FeCo2RhN (space group P4/mmm)
functional: r²SCAN
absorption cross section per unit volume of a small sphere in water from 400 to 700 nm: 13 μm²/μm³
absorption cross section per unit volume of a small sphere in water from 700 to 1350 nm: 5.1 μm²/μm³

ZnMoNbTi (space group P4mm, no. 99)
functional: r²SCAN
absorption cross section per unit volume of a small sphere in water from 400 to 700 nm: 10 μm²/μm³
absorption cross section per unit volume of a small sphere in water from 700 to 1350 nm: 3.9 μm²/μm³

Ga4Ir2Ba3 (space group C2/m, no. 12)
functional: r²SCAN
absorption cross section per unit volume of a small sphere in water from 400 to 700 nm: 20 μm²/μm³
absorption cross section per unit volume of a small sphere in water from 700 to 1350 nm: 8.2 μm²/μm³

RuMg2Sc3 (space group P4/mmm, no. 123)
functional: r²SCAN
absorption cross section per unit volume of a small sphere in water from 400 to 700 nm: 20 μm²/μm³
absorption cross section per unit volume of a small sphere in water from 700 to 1350 nm: 6.0 μm²/μm³

IrMg3Ca (space group P21/m, no. 11)
functional: r²SCAN
absorption cross section per unit volume of a small sphere in water from 400 to 700 nm: 23 μm²/μm³
absorption cross section per unit volume of a small sphere in water from 700 to 1350 nm: 4.4 μm²/μm³

Nb5Mn3 (space group P4/mmm)
functional: r²SCAN
absorption cross section per unit volume of a small sphere in water from 400 to 700 nm: 8.3 μm²/μm³
absorption cross section per unit volume of a small sphere in water from 700 to 1350 nm: 3.0 μm²/μm³

Zr4C2P (space group Cmcm)
functional: r²SCAN
absorption cross section per unit volume of a small sphere in water from 400 to 700 nm: 15 μm²/μm³
absorption cross section per unit volume of a small sphere in water from 700 to 1350 nm: 5.9 μm²/μm³

Fe3MnB4 (space group Pmm2, no. 25)
functional: r²SCAN
absorption cross section per unit volume of a small sphere in water from 400 to 700 nm: 16 μm²/μm³
absorption cross section per unit volume of a small sphere in water from 700 to 1350 nm: 6.0 μm²/μm³

In4NiSr (space group Cmcm, no. 63)
functional: r²SCAN
absorption cross section per unit volume of a small sphere in water from 400 to 700 nm: 16 μm²/μm³
absorption cross section per unit volume of a small sphere in water from 700 to 1350 nm: 3.7 μm²/μm³

LaY2ZrN4 (space group P2/m)
functional: r²SCAN
absorption cross section per unit volume of a small sphere in water from 400 to 700 nm: 7.4 μm²/μm³
absorption cross section per unit volume of a small sphere in water from 700 to 1350 nm: 27 μm²/μm³

Al2Zn3Ag (space group Pmc21, no. 26)
functional: r²SCAN
absorption cross section per unit volume of a small sphere in water from 400 to 700 nm: 4.7 μm²/μm³
absorption cross section per unit volume of a small sphere in water from 700 to 1350 nm: 1.6 μm²/μm³

Sn4PdNi (space group P4/mmm, no. 123)
functional: r²SCAN
absorption cross section per unit volume of a small sphere in water from 400 to 700 nm: 13 μm²/μm³
absorption cross section per unit volume of a small sphere in water from 700 to 1350 nm: 5.0 μm²/μm³